First-principles data

PBEsol gives trigonal In6Ga12As3Bi2Sb13 (P31m) (dopant pair: middle) (remark: doubtful: the reference from which the result counts may be unsound) a pair interaction energy E_int (negative values indicate attraction) of -0.030 eV.
HSE12s gives the (111) facet of cubic Ca2RuH6 (Fm-3m) (film thickness 12.3 Å) a calculated direct gap E_g,dir of 4.120 eV.
BLYP predicts that N substituting for B in Cr2NiB2 (P4/mbm) (1 in 16) has a N(E) within ~0.4 eV of E_F of 0.776 states/eV per atom.
PBEsol predicts that a sulfur dopant on an oxygen site (site 2 of 2) in triclinic KH4MnO2Cl3 (P-1) (1 in every 8 substituted) has an a of 6.328 Å, a b of 7.036 Å, a lattice parameter c of 9.357 Å, an average nearest-neighbor distance at the 2-coordinate dopant site of 1.383 Å and a ΔV_atom/V_atom of 4.184 %.
MS-PBEl predicts that neutral cobalt on the magnesium site in rhombohedral MgCo2BiO6 (R3) (calculated in a cell of 40 atoms) has a N(E) within ~0.4 eV of E_F of 0.262 states/eV per atom, a spin polarisation of the electronic states near the Fermi level of 11.65 %, a cell spin magnetic moment of 6.504 Bohr magnetons and a largest atomic spin magnetic moment of 2.656 Bohr magnetons.
PBEsol gives a neutral missing copper atom (site 1 of 4) in triclinic Pt3Cu7 (P-1) (calculated in a cell of 30 atoms) a N(E) within ~0.4 eV of E_F of 0.542 states/eV per atom.
BEEF-vdW gives K2Cd3SnP4 (Cm) (remark: doubtful: it includes the strain energy of another functional's geometry) an E_form of -0.26 eV per atom.
PBEsol predicts that Ni6Au2Sn4BiSb (P1) has a N(E) within ~0.4 eV of E_F of 0.503 states/eV per atom, an ω_max(Γ) of the simulation cell of 248.8 cm-1 and an excess enthalpy over a mechanical mixture of Cm Ni3AuSn2Sb and Cm Ni3AuSn2Bi of 0.558 meV/atom.
EAM (force field) gives the (110) surface of Ta3Ni2 (I4/mmm) (4.5 Å film) a γ_surf of 1.92 J/m2.
HSE06 gives a neutral missing chromium atom in trigonal MoCrC (P3m1) (27-atom supercell, referenced to the pure elements) (remark: doubtful: it includes the strain energy of another functional's geometry) a ΔE_f of 1.58 eV.
HSE06 gives monoclinic YSc2Hf3N6 (C2/m) (remark: doubtful: it includes the strain energy of another functional's geometry) an E_form of -1.93 eV per atom.
r2SCAN gives a neutral missing tin atom (site 2 of 5) in trigonal Au4AgCu2Sn5 (P3m1) (36-atom supercell, referenced to the pure elements) (remark: doubtful) a ΔE_f of 0.98 eV.